Simulation summary

When C on O's site in rutile SnO2 [P42/mnm] (net spin 0 μB at charge +6 and 1 μB at charge +5) is calculated with HISS (remark: it has rearranged away from the named sites; the same atoms are lower as another defect; one charge is never the lowest (negative U); an unsure charge correction; from an extrapolated curve; such barriers missed their lab check, and real ones can be far lower), the activation barrier for capture of an electron at charge +6, Marcus model is 0.21 eV and the Marcus barrier for hole capture in charge state +5 is 0.35 eV. When O-site C in MgO (total magnetic moment 0 μB for q = +4 and 1 μB for q = +3) is calculated with HISS (remark: it has rearranged away from the named sites; one charge is never the lowest (negative U); an unsure charge correction; the carrier changes its orbital on the way; such barriers missed their lab check, and real ones can be far lower), the activation barrier for capture of an electron at charge +4, Marcus model is 0.50 eV, the Eb,p (classical, CC diagram, q = +3 before capture) is 0.03 eV and the Marcus barrier for hole capture in charge state +3 is 0.00 eV. When an aluminum–nitrogen divacancy (Va_Al–Va_N) in AlN (total magnetic moment 1 μB for q = +1 and 0 μB for q = 0, metastable configuration at q = 0) is calculated with HISS (remark: such barriers missed their lab check, and real ones can be far lower), the Marcus barrier for hole capture in charge state 0 is 0.49 eV. When Al on Hf's site next to Al on Hf's site in monoclinic HfO2 [P21/c] (net spin 1 μB at charge -1 and 0 μB at charge -2, in a metastable form at charge -1) is calculated with hybrid DFT (HSE06) (remark: one charge is never the lowest (negative U); from an extrapolated curve; such barriers missed their lab check, and real ones can be far lower), the activation barrier for capture of an electron at charge -1, Marcus model is 1.90 eV. We ran DD-r2SCAN on O-site Te in bixbyite In2O3 (total magnetic moment 1 μB for q = +1 and 0 μB for q = 0) (remark: one charge is never the lowest (negative U); the host also self-traps holes; such barriers missed their lab check, and real ones can be far lower) and found that its Marcus barrier for hole capture in charge state 0 is 0.48 eV. When Zr-site Pt in baddeleyite (ZrO2) (total magnetic moment 0 μB for q = -2 and 1 μB for q = -3) is calculated with hybrid DFT (HSE06) (remark: one charge is never the lowest (negative U); from an extrapolated curve; such barriers missed their lab check, and real ones can be far lower), the activation barrier for capture of an electron at charge -2, Marcus model is 0.24 eV. When Ta on Hf's site next to interstitial H in HfZrO4 [Pc] (net spin 0 μB at charge 0 and 1 μB at charge -1, in a metastable form at charge -1) is calculated with DD-r2SCAN (remark: such barriers missed their lab check, and real ones can be far lower), the activation barrier for capture of an electron at charge 0, Marcus model is 0.02 eV. We ran hybrid DFT (HSE06) on Zn on Si's site next to interstitial Cu in diamond cubic Si [Fd-3m] (net spin 2 μB at charge +1 and 1 μB at charge 0) (remark: the spin is unsure; the carrier changes its orbital on the way; such barriers missed their lab check, and real ones can be far lower) and found that its activation barrier for capture of an electron at charge +1, Marcus model is 2.39 eV, its Eb,p (classical, CC diagram, q = 0 before capture) is 0.00 eV and its Marcus barrier for hole capture in charge state 0 is 0.01 eV. We ran DFT (r2SCAN) on the Cd–vacancy complex (Cd_Ga–Va_Ga) in GaN (total magnetic moment 3 μB for q = -1 and 2 μB for q = -2) (remark: the spin is unsure; the pair isn't bound at some charges; such barriers missed their lab check, and real ones can be far lower) and found that its Marcus barrier for hole capture in charge state -2 is 0.57 eV. We ran DFT (r2SCAN) on the Hf–F complex (Hf_In–F_i) in InGaZnO4 [P2/m] (ordered cation arrangement, at the In site with 6 O nearest neighbours, mean distance 2.19 Å, net magnetization 1 μB in charge state +1 and 0 μB in charge state 0, metastable structure in charge state 0) (remark: from an extrapolated curve; such barriers missed their lab check, and real ones can be far lower) and found that its activation barrier for capture of an electron at charge +1, Marcus model is 0.00 eV, its Eb,p (classical, CC diagram, q = 0 before capture) is 0.16 eV and its Marcus barrier for hole capture in charge state 0 is 0.18 eV. When the C–H complex (C_O–H_i) in β-Ga2O3 (oxygen site having 3 gallium neighbours, mean distance 1.91 Å, excess of spin-up over spin-down worth 0 μB at charge +1 and 1 μB at charge 0, charge +1 relaxed to a metastable form) is calculated with DD-r2SCAN (remark: a lower electronic state was found; one charge is never the lowest (negative U); one vibration describes it poorly; other motions may carry the capture; the host also self-traps holes; from an extrapolated curve; such barriers missed their lab check, and real ones can be far lower), the Marcus barrier for hole capture in charge state 0 is 0.00 eV. We ran DFT (r2SCAN) on O-site As in corundum (Al2O3) (total magnetic moment 1 μB for q = +4 and 0 μB for q = +3) (remark: it has rearranged away from the named sites; an unsure charge correction; such barriers missed their lab check, and real ones can be far lower) and found that its activation barrier for capture of an electron at charge +4, Marcus model is 1.78 eV, its Eb,p (classical, CC diagram, q = +3 before capture) is 0.11 eV and its Marcus barrier for hole capture in charge state +3 is 0.08 eV. When Ti-site Zn in tetragonal SrTiO3 [I4/mcm] (total magnetic moment 1 μB for q = -1 and 0 μB for q = -2) is calculated with DD-r2SCAN (remark: one charge is never the lowest (negative U); depends on the cell's size; may include a distortion of the host itself; from an extrapolated curve; such barriers missed their lab check, and real ones can be far lower), the activation barrier for capture of an electron at charge -1, Marcus model is 0.74 eV, the Eb,p (classical, CC diagram, q = -2 before capture) is 0.10 eV and the Marcus barrier for hole capture in charge state -2 is 0.11 eV. We ran hybrid DFT (HSE06) on the vacancy–H complex (Va_As–H_i) in GaAs (total magnetic moment 1 μB for q = +1 and 0 μB for q = 0) (remark: one charge is never the lowest (negative U); one vibration describes it poorly; from an extrapolated curve; such barriers missed their lab check, and real ones can be far lower) and found that its activation barrier for capture of an electron at charge +1, Marcus model is 0.04 eV, its Eb,p (classical, CC diagram, q = 0 before capture) is 0.10 eV and its Marcus barrier for hole capture in charge state 0 is 0.06 eV. We ran DD-r2SCAN on O-site N in anatase (TiO2) (total magnetic moment 0 μB for q = +7 and 1 μB for q = +6) (remark: it has rearranged away from the named sites; the same atoms are lower as another defect; one charge is never the lowest (negative U); an unsure charge correction; one vibration describes it poorly; such barriers missed their lab check, and real ones can be far lower) and found that its activation barrier for capture of an electron at charge +7, Marcus model is 0.01 eV. When B-site C in h-BN [P63/mmc] (total magnetic moment 0 μB for q = +1 and 1 μB for q = 0) is calculated with hybrid DFT (HSE06) (remark: such barriers missed their lab check, and real ones can be far lower), the activation barrier for capture of an electron at charge +1, Marcus model is 0.99 eV. We ran hybrid DFT (HSE06) on La-site vanadium in hexagonal La2O3 (total magnetic moment 1 μB for q = +1 and 2 μB for q = 0) (remark: the host also self-traps holes; such barriers missed their lab check, and real ones can be far lower) and found that its Marcus barrier for hole capture in charge state 0 is 0.46 eV.